Zr3CuP (Cmcm, No. 63) by BEEF-vdW => density of states within about 0.2 eV of the Fermi level 0.946 states/eV per atom
Y3PdZn2 (P4/mmm) by WC => density of states within about 0.2 eV of the Fermi level 0.703 states/eV per atom
Nb2WCo5 (Imm2), on the lattice of Nb2WMo5 by HSE06 hybrid DFT => density of states within about 0.2 eV of the Fermi level 0.560 states/eV per atom, spin polarisation near the Fermi level -2.43 %, largest spin moment on one atom 2.375 μB
Ni8N (Fm-3m), spins alternating (111) planes by DFT (PBEsol) => density of states within about 0.2 eV of the Fermi level 1.510 states/eV per atom, largest spin moment on one atom 0.517 μB, energy relative to the ferromagnetic start 4.20 meV per Ni atom
BaYAg4 (F-43m) by LDA (VWN) => density of states within about 0.2 eV of the Fermi level 0.790 states/eV per atom
Mn2C (I4/mcm, No. 140), using the Mn2B cell parameters by r2SCAN meta-GGA => density of states within about 0.2 eV of the Fermi level 0.823 states/eV per atom, spin polarisation near the Fermi level 42.27 %, largest spin moment on one atom 2.078 μB
Cu5Zn2Ga (I4/mmm, No. 139), uniaxial [110] strain of +3.6% by r2SCAN meta-GGA => density of states within about 0.2 eV of the Fermi level 0.259 states/eV per atom, energy relative to the unstrained cell 1.138 meV/atom, uniaxial stress, positive in tension 1.521 GPa
TiNb4Pt3 (Cmmm, No. 65) by GAM => density of states within about 0.2 eV of the Fermi level 0.972 states/eV per atom